First-principles data

* TiC in P6$_3$/mmc, -1% biaxial strain in the (10-10) plane: GFN1-xTB (tight binding) energy relative to the unstrained cell 1.413 meV/atom, mean in-plane stress, positive in tension -1.961 GPa
* SnSiO4 in Cmmm, -1% biaxial strain in the (010) plane: SevenNet-l3i5 (machine-learned potential) energy relative to the unstrained cell 4.335 meV/atom, mean in-plane stress, positive in tension -7.004 GPa
* Sr2TiSnO6 in I4/m, -1.5% biaxial strain in the (100) plane: MACE-MPA-0 (machine-learned potential) energy relative to the unstrained cell 5.796 meV/atom, mean in-plane stress, positive in tension -4.917 GPa
* rutile GeO2 in P42/mnm, +2.4% biaxial strain in the (001) plane: rigid-ion Morse (force field) energy relative to the unstrained cell 15.34 meV/atom, mean in-plane stress, positive in tension 10.21 GPa